Simulation summary

Crystal, Symmetry, System, Method, Remark, Result
ZB indium(III) phosphide, -, "point defect Se_P, charge state +1, free-carrier scattering neglected, defect concentration 1 × 10²⁰ cm⁻³, T = 300 K, RTA", PBEsol (partly with r2SCAN force constants) + T-matrix and Boltzmann transport, the same calculation in r2SCAN missed its lab check on dopants that give free carriers; the defect's scattering is probably a little low, phonon frequency (below which 50% of the heat is carried) 1.2 THz; phonon mean free path (below which 50% of the heat is carried) 340 nm
gas-phase reaction Sn(OtBu)2 → Sn(OtBu) + OtBu, -, -, ωB97M(2)//PBE0-D3(BJ), not checked against measurements, bond dissociation enthalpy at 298 K 354.1 kJ/mol
N₂ on a TiN(111) slab whose next N layer is fully exchanged for O, -, "molecular adsorbate, areal density 1.08 nm⁻²", r2SCAN+rVV10, an idealized termination, deformation energy of the surface 0.00 eV; deformation energy of the adsorbate 0.00 eV; interaction energy of the deformed adsorbate and surface -0.11 eV; nonlocal dispersion term of the adsorption energy -0.09 eV; zero-point energy change on adsorption 0.01 eV; highest harmonic wavenumber of the adsorbate 2425 cm-1
reaction Pt(MeCp)(CH3)2* → Pt(MeCp)(CH3)* + CH3* on Si-terminated PtSi(011) (axes b < a < c), -, -, optB88-vdW//rev-vdW-DF2, this method puts whole depositions too far uphill, reaction energy (each species adsorbed separately) -1.16 eV
clean Cu(111), -, "reaction [C6H6N]* + HfCpCl3 → Cl* + [C6H6N]Hf(C5H5)Cl2 (HfCpCl3 = trichloro(cyclopentadienyl)hafnium) at a full inhibitor layer of aniline (bound by aniline → C6H6N* + ½ H2; 5.4 per nm²), A = 1.48 nm² per cell", rev-vdW-DF2//r2SCAN+rVV10, "not checked against measurements; a surface atom is drawn up, over an unknown barrier; the separated products may be too high", reaction energy (from the separated reactants to the separated products) 1.47 eV
amorphous Al2O3, -, "reaction Al-O + H2 → Al-H + H-O of one molecule with one Al-O bond, at one 1.79 Å bond picked as typical, with the attacked Al bonded to 5 O, and the leaving O to 3 Al at angles of 121° and 129° to the bond", r2SCAN on r2SCAN+rVV10 geometries, "barely checked against measurements; a learned potential made the glass; probably about 0.2 eV too low, to judge by coupled cluster on molecules; the search is unsure in glasses with a metal; includes the molecule's move from another atom, where it may react more easily; the attacked bond doesn't fully break; a higher saddle may lie on the way", activation barrier (from the molecule's lowest state beside the bond) 1.65 eV
AlI₃/RhAl(110) with mixed Al/Rh termination, -, -, detailed balance with unit sticking on optB88-vdW//rev-vdW-DF2, "the same calculation in rev-vdW-DF2 missed its lab check on binding energies; some starts fell apart, so it may be short-lived", log10 of the desorption rate constant in s⁻¹ (200 °C) -13.9; log10 of the desorption rate constant in s⁻¹ (300 °C) -8.6; log10 of the desorption rate constant in s⁻¹ (400 °C) -4.9
OH⁻ attack in water that cleaves the Ge–O bond of Ge(OH)₃-OSiH₃ (a molecular model of SiGe oxide), -, "associative attack at 1 molar etchant, with 3 more water molecules included explicitly", DLPNO-CCSD(T)/CBS//B3LYP-D4 plus ωB97M-V/SMD solvation, this method missed its lab check, "Gibbs energy barrier at 25 °C (largest rise from the reactants or any minimum reached first) 38.7 kJ/mol; log10 of the Eyring rate per bond in s⁻¹ (25 °C, 1 mol/L of etchant) 6.0"
a-SiO₂ (4.1 OH/nm²), -, "reaction O-H* + Ru(cymene)(chd) → O-Ru(cymene)(chd·H)* (Ru(cymene)(chd) = (1,3-cyclohexadiene)(p-cymene)ruthenium) at a full inhibitor layer of bis(dimethylamino)dimethylsilane (bound by SiMe2(NMe2)2 + H* → SiC4H12N* + C2H7N; 2.1 per nm²), in-plane cell area 1.45 nm², pressure of the gas 10 Pa", transition-state theory on ωB97M-V//r2SCAN+rVV10, not checked against measurements; an unconfirmed saddle; one patch of a glass that a learned potential made; the slab has a lower form; with estimated vibrations, "Arrhenius activation energy of the reaction from the adsorbed state (250 °C) 1.60 eV; log10 of the rate constant of the reaction from the adsorbed state in s⁻¹ (250 °C) -3.5; log10 of the reverse rate constant in s⁻¹ (250 °C) 10.2; log10 of the forward rate per site in s⁻¹, ignoring the reverse reaction (250 °C) -9.0"
a-InGaZnO₄ (6.9 OH/nm²), -, "surface O atom (bonded to H and In, and to Zr of the adsorbate; donating an H bond to O; level with the adsorbate-free surface's top heavy atom) beside the adsorbed product of the step O-ZrCl3* + H2O → O-ZrCl2(OH)* + HCl (earlier: ZrCl4 binds at O-H and loses Cl as HCl), coverage 0.86 × 10¹⁴ cm⁻²", HSE06 ΔSCF on r2SCAN+rVV10 geometries, "its lab check passed, but had no case like this; one small patch, and a learned potential made the glass; the surface is metastable, as it has a lower form; the product may have lower forms", "core-level O 1s binding energy (from the vacuum level of the adsorbate-free surface, calibrated to one measured line) 535.39 eV; core-level O 1s binding-energy shift (relative to the substrate's own line) 0.85 eV"
reaction 1/2 [RhCl(CO)2]2(g) + 1/2 chd(g) → Rh(s) + 1/2 C6H6(g) + 2 CO(g) + HCl(g), -, "chd: 1,3-cyclohexadiene", rev-vdW-DF2, "this method missed its lab check, putting depositions too far uphill", electronic reaction energy 1.50 eV; reaction free energy with each gas at 1 bar (200 °C) -0.33 eV; reaction free energy with each gas at 1 bar (300 °C) -0.67 eV; reaction free energy with each gas at 1 bar (400 °C) -1.01 eV
boron nitride, F4̄3m, "point defect P_N, electrically neutral, 1x10^20 defects/cc", PBEsol (partly with r2SCAN force constants) + T-matrix and Boltzmann transport, the same calculation in r2SCAN missed its lab check, mean phonon-defect scattering rate (3 THz) 0.065 ns⁻¹; mean phonon-defect scattering rate (4 THz) 0.22 ns⁻¹; mean phonon-defect scattering rate (6 THz) 1.4 ns⁻¹; mean phonon-defect scattering rate (8 THz) 6.5 ns⁻¹; mean phonon-defect scattering rate (12 THz) 130 ns⁻¹; mean phonon-defect scattering rate (16 THz) 110 ns⁻¹
Ga_Nb defect 4.1 Å beneath the Si-terminated (101̄2) surface of NbSi₂, -, -, rev-vdW-DF2, this method missed its lab check on pure metals, "substitution energy (Ga taken from gaseous GaH3 minus 3/2 H2, Nb returned to solid Nb) 2.34 eV"
otherwise clean Si(001)-(2×1) with rebonded SB step edges, -, "reaction Cl* + H* → HCl(g) (recombinative desorption) at the two atoms of the upper terrace's last dimer (Si-Cl and Si-H), A = 4.73 nm² per surface cell", RPBE//r2SCAN+rVV10, "not checked against measurements; a structure isn't fully relaxed; its electronic state is in doubt; the steps were kept buckled, though a level form with spins is lower in some methods", "reaction energy (to the adsorbed products, before desorption) 2.34 eV"
a-Si₃N₄ surface bearing 4.3 NH₂ groups and 4.3 NH groups per nm², -, "reaction N-H* + MoCl5 → N-MoCl4* + HCl at a full inhibitor layer of 2,2,6,6-tetramethyl-3,5-heptanedione (enol) (bound by Hthd + NH2* → C11H19O2* + NH3; 1.7 per nm²), less one molecule per cell,, A = 1.16 nm² per cell", optB88-vdW//r2SCAN+rVV10, not checked against measurements; its edge-sharing tetrahedra may be unusually reactive; one patch of a glass that a learned potential made; the reference layer relaxed to a lower form; the slab has a lower form, reaction energy (from the separated reactants to the adsorbed products) -1.38 eV; reaction energy (from the separated reactants to the separated products) -0.38 eV
CsCl-type TiRe, -, "(001)-oriented single crystal, current direction [100], completely diffuse boundary scattering at the surfaces", r2SCAN + a Boltzmann size-effect model, not checked against measurements; its bulk resistivity comes from a calculation that missed its lab check, thin-film resistivity at 295 K (5 nm thick) 12.9 μΩ cm; thin-film resistivity at 295 K (10 nm thick) 9.72 μΩ cm; thin-film resistivity at 295 K (20 nm thick) 8.06 μΩ cm